When ordered In<sub>0.2</sub>Al<sub>0.8</sub> (P-3) is calculated with DFT (r2SCAN), the mass density is 4.07 g cm⁻³, the formation energy with respect to competing phases is 42 meV atom⁻¹, the atomisation energy per atom is 3.31 eV per atom and the DOS at E<sub>F</sub> is 0.40 per eV per atom.

When the (210) face of antiperovskite Sr<sub>3</sub>SnO (Pm-3m) is calculated with r2SCAN+rVV10, the E<sub>vac</sub> − E<sub>F</sub> is 2.8 eV.